With PBE, we obtain for SnGeSiN₄ (space group Pm, #6) (-1.5% biaxial strain in the (100) plane, other dimensions held) an E_strain of 5.847 meV per atom and a mean in-plane normal stress in the tension-positive convention of -4.660 GPa.
With LDA, we obtain for MoNbCN (space group Pm) an atomic volume of 10.3 Å³/atom.
With PBE+D3(BJ), we obtain for VAsCl (space group Amm2) (-3% biaxial strain in the (100) plane) (remark: doubtful) a largest local magnetic moment (spin contribution) of 0.519 μ_B.
With PBE, we obtain for Sr₂HfTiO₆ (space group P4/mmm, #123) a lattice parameter along the a axis of 4.059 Å, a c-axis length of 8.049 Å, a crystallographic density Dx of 6.230 g/cc, a mean NN distance of 2.153 Å, a shortest Ti–X distance (X in the first shell) of 1.934 Å and a longest Ti bond length in the first coordination shell of 2.030 Å.
Calculations on RuCu (space group C2/m, #12) with PBEsol yield an atomic volume of 12.6 Å³/atom.
With PBEsol, we obtain for Ge₃Si₁₁ (space group Imm2, #44) (-1.5% uniaxial strain along [100]) an E_strain of 2.309 meV per atom and a uniaxial stress (tension positive) of -2.379 GPa.
With r2SCAN, we obtain for LaCd3 (space group Fm-3m) (at 3 GPa) a DOS within ~0.2 eV of EF of 0.370 states/eV per atom and a ⟨vF⟩ of 7.934 10⁵ m/s.
With PBEsol, we obtain for chalcopyrite ZnSiAs₂ a reciprocal of the direction-averaged inverse hole effective mass of 0.144 m0, a Hill-averaged shear modulus GH of 44.28 GPa, an E_VRH of 111.1 GPa, a C11 of 116.7 GPa and a C12 of 53.28 GPa.
Calculations on AlBAs2 (space group P-6m2) with LDA yield a lowest ω_opt(Γ) (< 0 if imaginary) of -224.2 cm⁻¹.
With PBE+D3(BJ), we obtain for TaWS3Se (space group P3m1) a lattice parameter along the a axis of 3.256 Å, a c-axis length of 12.23 Å, a crystallographic density Dx of 7.984 g/cc and a mean NN distance of 2.458 Å.
Calculations on Pb₂ZrSnO₆ (space group Pmm2, #25) (-1.5% uniaxial strain along [100]) with mBJ yield an electron effective mass of 0.40 m0.
With r2SCAN, we obtain for CoZnO₂ (space group P3m1, #156) (remark: not the ground state) a magnetic moment per atom of 0.75 μB/atom.
Calculations on NbMoAs2 (space group Pmm2) (+1% biaxial strain in the (010) plane) with PBEsol yield a lattice parameter along the a axis of 3.382 Å, a b of 3.361 Å, a c-axis length of 5.861 Å, a crystallographic density Dx of 8.442 g/cc, a mean NN distance of 2.569 Å and a shortest Mo–X distance (X in the first shell) of 2.562 Å.
Calculations on Mg2Zn3S5 (space group R3m) with AM05 yield a formation energy of -0.92 eV/atom.
Calculations on TaWN₂ (space group P6̄m2, #187) with PBE yield a DOS within ~0.2 eV of EF of 0.413 states/eV per atom and a ⟨vF⟩ of 5.478 10⁵ m/s.
With LDA, we obtain for SrZrRu6Si4 (space group P6/mmm) (at 2 GPa) a DOS within ~0.4 eV of EF of 0.826 states/eV per atom.